the reaction Al(C2H5)2* + NiCl2* → Al(C2H5)2Cl* + NiCl* on Al/Ni-terminated NiAl(110)
functional: r2SCAN+rVV10//rev-vdW-DF2
remark: the same calculation in rev-vdW-DF2 missed its lab check; the saddle is only one stage's, and another may be higher; DFT didn't follow the whole path
transition-state energy relative to the separately adsorbed reactants: 0.41 eV

reaction MoHCp(CO)3* + H* → MoH(CO)3* + CpH* on Mo(110)
functional: RPBE//rev-vdW-DF2
remark: only an estimate, as no saddle converged; further bonds break past the saddle
transition-state energy relative to the separately adsorbed reactants: 4.03 eV

AlF + H → Al + HF (all species adsorbed on W(110))
functional: optB88-vdW//rev-vdW-DF2
remark: the same calculation in rev-vdW-DF2 missed its lab check
transition-state energy relative to the separately adsorbed reactants: 2.54 eV

reaction TiCpCl3* + H* → TiCl3* + CpH* on Al-terminated Al3Ti(110)
functional: r2SCAN+rVV10//rev-vdW-DF2
remark: the same calculation in rev-vdW-DF2 missed its lab check; may include the slab's own magnetism; the path may rise further; a lower minimum lies just before the saddle; only an estimate, as no saddle converged
transition-state energy relative to the separately adsorbed reactants: 0.01 eV

the reaction HCl* + O* → OH* + Cl* on Co(0001)
functional: optB88-vdW//rev-vdW-DF2
remark: the same calculation in rev-vdW-DF2 missed its lab check; the path may rise further; only an estimate, as no saddle converged
transition-state energy relative to the separately adsorbed reactants: 0.09 eV

CH3NC(CH3)NCH2* + O* → CH3NC(CH3)NCH* + OH* on Ru(10-11)
functional: optB88-vdW//rev-vdW-DF2
remark: the same calculation in rev-vdW-DF2 missed its lab check
transition-state energy relative to the separately adsorbed reactants: 1.33 eV

the reaction MoCl5* + SiH3* → MoCl4* + SiH3Cl* on Si-terminated hexagonal MoSi2(10-11)
functional: rev-vdW-DF2
remark: this method missed its lab check; the surface itself rearranges; close to its periodic image, so may depend on the cell's size; only an estimate, as no saddle converged
transition-state energy relative to the separately adsorbed reactants: 1.21 eV

reaction Co(Cp)* + H* → Co* + CpH* on Si-terminated CoSi2(111)
functional: optB88-vdW//rev-vdW-DF2
remark: the same calculation in rev-vdW-DF2 missed its lab check; the saddle is only one stage's, and another may be higher; DFT didn't follow the whole path
transition-state energy relative to the separately adsorbed reactants: 1.79 eV

elementary step AlH(CH3)2* + TiCl4* → AlH(CH3)2Cl* + TiCl3* on the Al-terminated (110) surface of γ-TiAl
functional: optB88-vdW//rev-vdW-DF2
remark: the same calculation in rev-vdW-DF2 missed its lab check
transition-state energy relative to the separately adsorbed reactants: 0.78 eV

elementary step cyclo[CCH2CH2CHCHCH2CHCH]* + O* -> cyclo[CCCH2CH2CHCHCH2CH]* + OH* on the Rh(211) surface
functional: r2SCAN+rVV10//rev-vdW-DF2
remark: the same calculation in rev-vdW-DF2 missed its lab check; the slab's lower magnetic state isn't used
transition-state energy relative to the separately adsorbed reactants: 1.13 eV

reaction IrF6* + Si* → IrF5* + SiF* on Si-terminated IrSi(011) (axes b < a < c)
functional: optB88-vdW//rev-vdW-DF2
remark: the same calculation in rev-vdW-DF2 missed its lab check; the path may rise further; only an estimate, as no saddle converged; further bonds break past the saddle
transition-state energy relative to the separately adsorbed reactants: 0.33 eV

*Al(CH3CH(CH2)CH3)2 + *IrCl(CO)3 → *Al(CH3CH(CH2)CH3)2Cl + *Ir(CO)3 step over the Al–Ir-terminated IrAl (110) facet
functional: r2SCAN+rVV10//rev-vdW-DF2
remark: the same calculation in rev-vdW-DF2 missed its lab check; only an estimate, as no saddle converged
transition-state energy relative to the separately adsorbed reactants: 0.10 eV

the reaction Pt(CH3)3(Cp)* + H* → Pt(CH3)3* + CpH* on Si-terminated PtSi(011) (axes b < a < c)
functional: r2SCAN+rVV10//rev-vdW-DF2
remark: the same calculation in rev-vdW-DF2 missed its lab check; the path may rise further; a much lower path may exist; only an estimate, as no saddle converged
transition-state energy relative to the separately adsorbed reactants: 1.26 eV

conversion of Si2H6* + F* to SiH3SiH2* + HF* on the Si-terminated (011) slab of RhSi in the MnP structure (unit cell with b < a < c)
functional: rev-vdW-DF2
remark: this method missed its lab check; the barrier may be far too high, as the path may not begin at the reactant's lowest pose; probably too high; only an estimate, as no saddle converged
transition-state energy relative to the separately adsorbed reactants: 1.02 eV

reaction of adsorbed MoNF2 with adsorbed H to produce adsorbed MoNF and HF on the Mo/N-terminated (001) surface of β-Mo2N
functional: RPBE//rev-vdW-DF2
transition-state energy relative to the separately adsorbed reactants: 1.69 eV

step Ti(CH3)2* + H* → Ti(CH3)* + CH4* on the Si-terminated (111) facet of the C54 phase of TiSi2
functional: optB88-vdW//rev-vdW-DF2
remark: the same calculation in rev-vdW-DF2 missed its lab check; a lower path, on which other bonds change too, may exist
transition-state energy relative to the separately adsorbed reactants: 0.91 eV